[HSE06 on r2SCAN geometries] a-Ga2O3, O atom (bonded to 3 Ga at 1.89 to 1.93 Å), defect-free, melt-quenched sample 3 (remark: such values missed their lab check; a learned potential made the glass): ¹⁷O quadrupolar coupling constant C_Q = 6.27 MHz
[HSE06 on r2SCAN geometries] amorphous In-Ga-Zn oxide (In:Ga:Zn = 2:1:1), H on metal at an O vacancy holding one H (charge +1) (remark: such values missed their lab check, which had only other elements; a learned potential made the glass; some sites include a lasting rearrangement of the glass): absolute ²H quadrupole coupling constant C_Q, averaged over 20 sites = 0.053 MHz, smallest absolute ²H quadrupole coupling constant C_Q among 20 sites = 0.022 MHz, largest ²H NMR quadrupolar coupling magnitude C_Q in a set of 20 sites = 0.087 MHz, 1σ spread in the magnitude of C_Q(²H) across 20 sites = 0.018 MHz, size of the quadrupole coupling C_Q of ²H (mean over the 3 sites where it's bonded to 1 Ga and 1 Zn) = 0.069 MHz, size of the quadrupole coupling C_Q of ²H (mean over the 3 sites where it's bonded to 2 In) = 0.046 MHz
[r2SCAN] chlorine atom replacing aluminum at the Σ3 [1-10](111) symmetric tilt grain boundary in NiAl of CsCl type, Al-site substitution at the site of greatest compression, GB area per solute 0.57 nm² (remark: not checked against measurements): energy of the segregated solute minus that of the solute on a substitutional site in bulk NiAl = -0.44 eV
[rev-vdW-DF2//r2SCAN+rVV10] Si(111)-H surface with 6.9 nm⁻² of additional adsorbed H on top of one H per top Si atom, removal of one surface atom as SiH3(g), 1.15 nm² supercell (remark: not checked against measurements; a rebuilt layer, which a real surface needn't reach; an upper bound): E_removal (easiest site found, any ligands from the surface) = 2.44 eV
[rev-vdW-DF2] elementary step CNH* + * → NH* + C* on Co(0001) (remark: not checked against measurements): energy of reaction with all species adsorbed separately = -0.28 eV
[rev-vdW-DF2] B in place of one N atom in the top plane of the N-terminated ε-TaN(10-11) surface (remark: this method missed its lab check on pure metals): substitution energy (B taken from gaseous BH3 minus 3/2 H2, N returned to gaseous NH3 minus 3/2 H2) = 1.76 eV, ΔE_seg (this site minus the equivalent site at 4.8 Å depth) = 0.76 eV
[ωB97M-V/C-PCM//B3LYP-D4 with no outer waters and a literature proton hydration energy] complexation equilibrium [Pt(OH)4(H2O)2] + H⁺ + Cl⁻ ⇌ [PtCl(OH)3(H2O)2] + H2O in aqueous medium (remark: not checked against measurements, and ωB97M-V/SMD's mean absolute error on binding constants is 8.1 log units): log K at 25 °C = 9.9
[RPBE//r2SCAN+rVV10] bare Cu(111), reaction SiMe(NMe2)3 → SiMe(NMe2)2* + NMe2* (SiMe(NMe2)3 = tris(dimethylamino)(methyl)silane), 0.88 nm² cell (remark: r2SCAN+rVV10 missed its lab check on barriers; crowded by its periodic images): transition-state energy relative to the adsorbed state = 1.92 eV, transition-state level, with the zero of energy at the separated reactants = 3.35 eV